Simulation summary

Sr2Au (Cmce) was studied in PET-MAD-S 1.6 (machine-learned potential), where its atomic volume equals 41 Å³/atom. Within GGA-PBEsol, YScCd (I4mm) (remark: doubtful) is found to have an electron-phonon resistivity at 300 K of 133 micro-ohm cm. Within PET-OMAD-S (machine-learned potential), Mg6IrAg2 (P-3m1) (remark: without LO-TO splitting) is found to have a highest Γ-point phonon frequency of 296 cm⁻¹. CrCu5 (P4/mmm) was studied in MACE-MPA-0 (machine-learned potential) (remark: not the ground state; without LO-TO splitting), where its highest Γ-point phonon frequency equals 224 cm⁻¹. LiLa$_{2}$NbO$_{6}$ (P2$_{1}$/c, #14) (+1.5% shear deformation between [001] and [010]) was studied in r2SCAN+rVV10, where its calculated minimum direct band gap equals 4.022 eV. Within HSE12s, LaNiRuGe2 (I-4m2) (remark: without LO-TO splitting) is found to have a highest Γ-point phonon frequency of 282 cm⁻¹. L21 TiPd$_{2}$In was studied in LAK, where its electronic density of states near the Fermi level (within about 0.2 eV) equals 0.823 states/eV per atom and its Fermi-surface average of v$_{F}$ equals 3.163 10⁵ m/s. CdMg3Se4 (R-3m) was studied in AM05, where its calculated minimum direct band gap equals 1.394 eV. Within AM05, Zn$_{6}$Se$_{5}$O (Pm, #6) is found to have an E$_{form}$ of -0.7 eV per atom. Within vdW-DF2, Ta$_{2}$WN$_{3}$ (R32, #155) is found to have an electronic density of states near the Fermi level (within about 0.4 eV) of 0.390 states/eV per atom and a ΔE$_{mix}$ vs. P$\bar{6}$m2 WN and P$\bar{6}$m2 TaN of -13.79 meV/atom. Within HSE, Zr$_{2}$SbS (R3m, #160) is found to have an atomic volume of 21 Å³/atom. Within HSE, Ga$_{2}$S$_{2}$Te (I4$_{1}$md, #109) is found to have a calculated band-gap energy of 3.1 eV. Within r²SCAN, Nb$_{6}$PtGa (Pm$\bar{3}$, #200) is found to have a density ρ of 9.891 g/cm³, an average nearest-neighbour interatomic distance of 2.634 Å, a unit cell dimension a of 5.168 Å and an average distance from the Nb site to its 14 nearest neighbors of 3.003 Å. Within GGA-PBEsol, Mn$_{3}$Pt (Pm$\bar{3}$m, #221) ((110) in-plane biaxial strain of +3%) (remark: doubtful) is found to have a total magnetic moment per atom of 0.3 μB per atom. Within GGA-PBEsol, K$_{3}$PbSe$_{3}$ (C2/m, #12) is found to have an atomic volume of 34 Å³/atom. V$_{2}$CuGa (P4/mmm, #123) was studied in HISS, where its softest optical mode frequency at q = 0 (negative if unstable) equals 204.0 cm⁻¹.